DFT results

oxygen interstitial (O_i) in a-InGaZnO$_{4}$ quenched at a rate of 3 K/ps, at a site where it rests at charge 0 as a peroxide ion, with O bonded to Ga at 2.04 Å, Zn at 2.13 Å, In at 2.27 Å, and O bonded to In at 2.16 Å, In at 2.20 Å
functional: HISS
remark: a learned potential made the glass; not checked against measurements, and a related check on crystals missed; a single hole may be bound too weakly; one site in one model; includes a lasting rearrangement of the glass
E$_{CBM}$ - E(0/-1): 0.30 eV
acceptor ionization energy (0/-1): 3.10 eV